Calculated properties

monoclinic (P21/c) Hf0.5Zr0.5O2 with Er on 6.25% of the cation sites and compensating vacancies on 1.56% of the O sites, clamped to the polar phase's (001) plane at 0% biaxial strain, in its own lowest orientation, one quasi-random Hf15Zr15Er2O63 cell; PBEsol (remark: not checked against measurements); energy relative to the polar orthorhombic Pca2_1 film -38.6 meV per formula unit
adsorbed AlH3 on Pt(111); r2SCAN+rVV10//rev-vdW-DF2 (remark: the same calculation in rev-vdW-DF2 missed its lab check on binding energies); ΔG of adsorption at 200 °C and a pressure of 10 Pa, harmonic adsorbate model -2.99 eV; ΔG of adsorption at 300 °C and a pressure of 10 Pa, harmonic adsorbate model -2.75 eV; ΔG of adsorption at 400 °C and a pressure of 10 Pa, harmonic adsorbate model -2.51 eV
reaction MoH2Cp2* → MoH2(Cp)* + (Cp)* on Si-terminated tetragonal MoSi2(112) precovered with 6.1 Cl per nm², 1.65 nm² cell; r2SCAN+rVV10//rev-vdW-DF2 (remark: the same calculation in rev-vdW-DF2 missed its lab check on clean surfaces' barriers; the surface itself rearranges; the layer rearranges into a higher form than its reference, and a lower one may exist; the search may have missed a lower arrangement of the layer; may include a further rebuilding of the surface; DFT didn't follow the whole path); E_TS − E(gas-phase reactant) 1.75 eV
wurtzite CdSe [P63mc], interstitial Li; HSE06 + a hydrogenic model with r2SCAN's band mass (remark: a lower state may be missing; spin-orbit coupling matters here, and is left out; this method missed its lab check); (+/0) level relative to the valence band maximum 1.57 eV; (+/0) level's depth below the conduction band minimum 0.02 eV
TiN(111), with a full layer of NH in the places of the next N, S atom (in CH3O3S, which has no bond to the surface; bonded to 3 O and C) of reacted MeSO3H (split into CH3O3S (with no bond to the surface) and H (on N)), coverage 1.08 per nm²; r2SCAN ΔSCF on r2SCAN+rVV10 geometries (remark: its lab check passed, but had no case like this; an idealized termination; other products may be lower; the hole is probably overscreened in this small cell); S 2p3/2 binding energy (referenced to the Fermi level, calibrated to one measured line) 168.00 eV
SiC [P63mc], Si-site Ni at the Si-core Frank partial dislocation of vacancy character, 4H polytype, Burgers vector 1/4[0001], line along ⟨11-20⟩, fault plane (0001), lowest core structure found, one defect per 12.3 Å of line; r²SCAN; nearest-neighbor distance of Ni in bulk, q = -1 1.97 Å; Lowdin charge of Ni, bulk defect in charge state -1 1.12 e; m_Hirshfeld(Ni) in the bulk, q = -1 1.58 Bohr magnetons
reaction C6H6* → cyclo[CCHCHCHCHCH]* + H* on Si/Ti-terminated C54-TiSi2(131) (axes a < b < c); rev-vdW-DF2 (remark: not checked against measurements); reaction energy with each species adsorbed separately 0.11 eV
polar orthorhombic (Pca21) HfO2 with Sr on 3.12% of the cation sites and Nb on 6.25% of the cation sites, stress-free, one quasi-random Hf29Nb2SrO64 cell, single domain, axis 1 the long one and 3 along the polarization as counted from fluorite; HSE06 (remark: not checked against measurements); d33 piezoelectric coefficient -1.5 pm/V; d31 piezoelectric coefficient -5.4 pm/V; d32 piezoelectric coefficient -1.5 pm/V; d15 piezoelectric coefficient -3.6 pm/V; d24 piezoelectric coefficient 6.7 pm/V; effective thin-film piezoelectric constant d33,f, clamped in plane, along c -3.37 pm/V
amorphous oxide with a metal composition of In:Ga:Zn = 5:1:6, Zn atom (with a share of the trapped electrons; neighbours O at 1.92, 2.04 and 2.36 Å; nearest metal Zn at 2.43 Å; 1.55 Å from the defect) at an O vacancy with one H 2.4 Å away (charge -1; as H on metal; the missing O was bonded to 1 In and 2 Zn; the metals nearest to the vacant site are Zn at 1.5 Å, Zn at 1.6 Å, In at 2.4 Å, Zn at 2.8 Å and Zn at 2.9 Å); r²SCAN (remark: not checked against measurements; a learned potential made the glass; it may ionize in a larger cell; metals trap two of the electrons, and in HSE06 such forms are almost never as stable as charge +1; without the cell's charged background, about 0.2 eV higher per unit of positive charge; with the core hole its sign may differ); initial-state chemical shift of the Zn 1s binding energy from its mean in the defect-free film 0.70 eV; change in the atom's initial-state Zn 1s binding energy on introducing the defect 0.61 eV
single Ga atom adsorbed on Ir(111); r2SCAN+rVV10 (remark: this method missed its lab check on metal adatoms); adatom adsorption energy E_ads (gas-phase atom as zero, negative if bound) -4.014 eV
Ga–O bond cleavage in GaCl2(H2O)-OGa(OH)2(H2O) (a cluster model of Ga2O3) by HF in aqueous solution, 3 further explicit waters, etchant at 1 mol/L, a path on which the metal first binds the new group; LC-ωPBE-D3(BJ)/SMD//B3LYP-D4 (remark: this method missed its lab check; includes the metal's uptake of water; the metal may hold too few waters; forms with a further bridge, which can be much lower, were left out); G_rel of the reactant complex (RC) at 25 °C, with the infinitely separated reactants set to zero 0.3 kJ/mol; Gibbs free energy of the first transition state (Ga-F bond formation) relative to the separated reactants at 25 °C 20.0 kJ/mol; free energy at 25 °C of the intermediate with the bond unbroken and a new non-aqua ligand on the metal centre, relative to the isolated reactants -17.8 kJ/mol; G(TS2) − G(separated reactants) for the Ga–O bond-breaking step at 25 °C 14.6 kJ/mol; free energy of the product complex with respect to the isolated reactants at 25 °C -4.3 kJ/mol
single Y atom on suspended h-BN monolayer containing one Stone-Wales (5-7-7-5) defect, where it lands from below; r2SCAN+rVV10 (remark: this method missed its lab check; the atom heals the defect); height relative to the layer mid-plane (negative below) -1.95 Å
TaN [P-62m], Pd interstitial defect; PBEsol on r2SCAN geometries (remark: not checked against measurements; may not be converged with the cell's size; it pushes an atom of N off its site); dissolution energy of Pd, referenced to bulk Pd 7.57 eV
elementary step CH3CHCH2N(CH3)CH3* + * → CH3CHCH2* + N(CH3)2* on Al-terminated Ni2Al3(10-11); RPBE//rev-vdW-DF2; forward barrier E_a,fwd, referenced to the adsorbed reactant 1.11 eV
wurtzite AlN [P63mc], O-on-N substitution neighboring a Ti-on-Al substitution, charge 0, spin 1, about Cs symmetry, nucleus: Al with 4 N at 1.84 to 1.90 Å, 3.16 Å from the atom with the most spin, mean of 2 alike; DD-PBE0 on HSE06 geometries (remark: the isotropic part lacks core polarization); a_iso(²⁷Al) 12.2 MHz; ²⁷Al anisotropic hyperfine constant b (A∥ = a + 2b) 0.91 MHz
baddeleyite (ZrO2), Al-on-Zr substitution neighboring an Al-on-Zr substitution, charge -1, spin 1/2, about C1 symmetry, nucleus: O with 1 Al at 1.84 Å and 2 Zr at 2.19 to 2.23 Å, 2.4 Å from the atom with the most spin; DD-PBE0 on HSE06 geometries (remark: this charge is never the stable one); Fermi contact hyperfine coupling a_iso of ¹⁷O -39.2 MHz; axial component of the ¹⁷O hyperfine tensor, (A∥ − A_iso)/2 -31.3 MHz; ¹⁷O C_Q -2.63 MHz; N↑ − N↓ in the atom's Voronoi cell 0.186 electrons
hydroxylated m-HfO2(001) with 7.6 bridging OH/nm², band of the bend of OH bonded to two Hf (the 3rd highest in wavenumber of 4 such; 3 modes per cell) at the reacting site after the step O-H* + MoO2Cl2 → O-MoO2Cl* + HCl, 1.1 nm² cell; r2SCAN+rVV10 (remark: such values missed their lab check in r2SCAN+rVV10; the product may have lower forms); lower end of the band's harmonic frequency range 761 1/cm; highest harmonic normal-mode frequency within the band 780 1/cm
initially clean Mo(100) with 2.5 Cl atoms added per nm², recoil ejection of Cl from the surface, kick along the outward normal to the Cl atom, which has 2 Cl-Mo bonds to the surface and is outermost, 0.79 nm² cell at 0 K; r2SCAN molecular dynamics (remark: this method missed its lab check on differences between elements' cohesive energies; the fragment may still share charge with the slab where its flight was stopped; from the kinematics of one elastic head-on hit from behind, so not a sputtering threshold); binary-collision lower limit on the He ion energy needed for the threshold recoil 13.2 eV; binary-collision lower limit on the Ne ion energy needed for the threshold recoil 5.22 eV; binary-collision lower limit on the Ar ion energy needed for the threshold recoil 4.84 eV; binary-collision lower limit on the Kr ion energy needed for the threshold recoil 5.77 eV; binary-collision lower limit on the Xe ion energy needed for the threshold recoil 7.20 eV; threshold electron energy for knock-on ejection 72.7 keV
Ta-O bond breaking by F⁻(aq) in Ta2O5 modeled as a TaO(OH)2-OTaO(OH)2 cluster, 2 further explicit waters, etchant at 1 mol/L, a path on which the metal first binds the new group; LC-ωPBE-D3(BJ)/SMD//B3LYP-D4 (remark: this method missed its lab check; in ωB97M-V/SMD it lies below a neighboring minimum, so is no barrier from that side; includes the metal's uptake of water; the metal may hold too few waters; forms with a further bridge, which can be much lower, were left out); G(TS2) − G(separated reactants) for the Ta–O bond-breaking step at 25 °C -48.6 kJ/mol
MgZnO2, Pmc2₁ phase, with 12.5% of Mg replaced by Sb (2.6 × 10^21 cm^-3), ordered alloy, periodic array of neutral dopants, at the undoped r2SCAN lattice, site symmetry m, no spin-orbit coupling; r²SCAN (remark: not checked against measurements; the host is distorted throughout the cell; another form is close in energy, and other methods may prefer it); ΔE_VBM (doped − undoped, lowest sublevel, minority spin) -0.237 eV; host VBM character of the lowest VBM-derived minority-spin level 15 %; doping-induced shift of the second-lowest level of the split valence band edge (minority spin) 0.024 eV; minority-spin spectral weight of the second-lowest VBM sublevel 63 %
SiH3N(CH3)2 adsorbed at Co/Si-terminated CoSi(100) with 0.6 nm⁻² of pre-adsorbed iPr-dad, 1.56 nm² cell, iPr-dad: 1,4-diisopropyl-1,4-diazabutadiene; rev-vdW-DF2 (remark: it may split as it lands); r_max(Si–H), adsorbate-internal bonds 1.81 Å
c-Si, substitutional Zn dopant neighboring a Ni interstitial defect, charge -1, spin 1/2, about Cs symmetry, nucleus: Si with 4 Si at 2.33 to 2.45 Å and 1 Ni at 2.34 Å, 2.34 Å from the atom with the most spin, mean of 2 alike; PBEsol on HSE06 geometries; N↑ − N↓ in the atom's Voronoi cell 0.010 electrons
AlHCl2* dissociation to AlCl2* + H* at the (0001) surface of cobalt; optB88-vdW//rev-vdW-DF2 (remark: the same calculation in rev-vdW-DF2 missed its lab check; no saddle, as the path falls straight to the products; the top lies below the separated reactants or products); apparent barrier along the proposed path, referenced to the gas-phase reactant -1.78 eV
regular Si atom (as a self-trapping site) near the interface of HfO2/SiO2 on Si(001) (model 2), 1.9 Å into the amorphous SiO2 from interface 1, the upper (001) face of Si against SiO2, at a site bonded to 4 O; HISS (remark: one site in one model; shallow levels aren't counted); stable charge q for E_V ≤ E_F ≤ E_C of Si 0.00 e
amorphous In2O3 (a-In2O3), O atom (bonded to 4 In at 2.00 to 2.53 Å), defect-free, quenched sample 6; LAK on r2SCAN geometries (remark: such values missed their lab check; a learned potential made the glass); C_Q (e²qQ/h) of ¹⁷O 3.49 MHz
MoBr4 + SiF2 → Mo(SiBrF2)Br3 (insertion, gas phase); transition-state theory with Eckart tunneling on PBE0-D3(BJ)//ωB97X-D3(BJ) (remark: the same calculation in ωB97M-V missed its lab check on rates; in ωB97M-V at 300 °C it's limited by collisions, so only an upper bound; a lower saddle may exist; overstated, as the saddle lies below the reactants; may be far slower at low pressure); log10 k_HPL at 100 °C (k in cm³/molecule/s) -9.5; log10 k_HPL at 200 °C (k in cm³/molecule/s) -9.5; log10 k_HPL at 300 °C (k in cm³/molecule/s) -9.4; log10 k_HPL at 400 °C (k in cm³/molecule/s) -9.4
reaction HF + Zr(OH)3(OSiF3) → SiF4 + Zr(OH)4 in aqueous solution, undissociated molecules at 1 mol/L in pure water, no explicit solvent; DLPNO-CCSD(T)/CBS//B3LYP-D4 plus ωB97M-V/SMD solvation (remark: checked against only a few measurements; the continuum hydrates HF too weakly); reaction free energy at 25 °C 13.4 kJ/mol
(OH + H)/Ge(100)-(2×1) (one pair on each dimer, every OH on the same side of the row), etch step (*Ge)2(*GeH)Ge(OH) + HF(g) + HF(g) → (*Ge)2GeF(OH) + *GeH2 + HF(g) (HF breaking the Ge-Ge dimer bond, with a second HF as the proton's relay), at the Ge that starts bonded to O at 1.80, Ge at 2.44, Ge at 2.45 and Ge at 2.51 Å, whose 2.51 Å bond breaks, 1.28 nm² cell; r2SCAN+rVV10; Δμ per cell along the outward normal (final minus initial surface, any gaseous product removed) -0.04 e Å
amorphous In-Ga-Zn oxide (In:Ga:Zn = 2:3:1), O atom (bonded to 1 Ga and 2 Zn at 1.77 to 1.88 Å), defect-free, quenched sample 7; LAK on r2SCAN geometries (remark: such values missed their lab check; a learned potential made the glass); C_Q (e²qQ/h) of ¹⁷O 3.83 MHz
amorphous oxide of Ga and Zn in the atomic ratio 5:1, O atom (bonded to 2 Ga and 1 Zn; 2.78 Å from the defect) at an O vacancy (charge +2; the missing O was bonded to 2 Ga and 1 Zn; nearest metals Zn at 2.1 Å, Ga at 2.4 Å, Ga at 2.6 Å, Ga at 2.9 Å and Ga at 3.2 Å); r²SCAN (remark: such values missed their lab check; a learned potential made the glass); C_Q (e²qQ/h) of ¹⁷O 6.60 MHz; EFG asymmetry parameter η 0.41
a shorted capacitor of polar (Pca21) ZrO2 (001) between WSi2(110) electrodes, 8 cation planes thick, tetragonal WSi2 strained to fit the film, abrupt single-domain model, polarization counted from cubic fluorite; PBEsol on r2SCAN+rVV10 geometries (remark: the same calculation in HSE06 missed its lab check; the electrode is strained by up to 7.2%); Φ_n (P pointing away from the interface) 1.00 eV; conduction-band offset from the electrode Fermi level (P toward the interface) 2.00 eV; p-type Schottky barrier with polarisation pointing towards the interface 1.86 eV
amorphous oxide with a metal composition of In:Ga:Zn = 1:1:4, In atom (with a share of the trapped electrons; neighbours O at 2.08, 2.15, 2.24, 2.41 and 2.48 Å; nearest metal Ga at 2.58 Å; 1.77 Å from the defect) at an O vacancy with one H 4.2 Å away (charge -1; as H on metal; the missing O was bonded to 1 In and 3 Zn; the metals nearest to the vacant site are Ga at 1.5 Å, In at 1.8 Å, Zn at 2.5 Å, Zn at 2.6 Å and Zn at 3.3 Å); HSE06 ΔSCF on r2SCAN geometries (remark: not checked against measurements; a learned potential made the glass; metals trap two of the electrons, and in HSE06 such forms are almost never as stable as charge +1; without the cell's charged background, about 0.2 eV higher per unit of positive charge); In 3d XPS binding energy shift vs. the mean over In atoms in the defect-free film -0.63 eV